DFT results

[a mean-field microkinetic model on r2SCAN+rVV10//rev-vdW-DF2 (worse than guessing on published processes)] Rh thermal ALD on Rh(211) with Rh(acac)(CO)2 as the precursor and B2H6 as the co-reactant, doses: 10 Pa for 2 s then 100 Pa for 10 s, with 5 s purges, acac: acetylacetonate (remark: this model missed its lab check; every site acts as a step edge in the model; the precursor already loosens a ligand as it lands; the model has no sink for the precursor's carbon, so any that stays limits growth; saturation is unsure, as dense layers rebuild the surface; the slab's lower magnetic state isn't used; no growth of Rh, with solid B6O favoured; that may be false, as this functional puts deposition too far uphill; not yet steady): net Rh growth per cycle (100 °C) = 0.00 atoms/nm²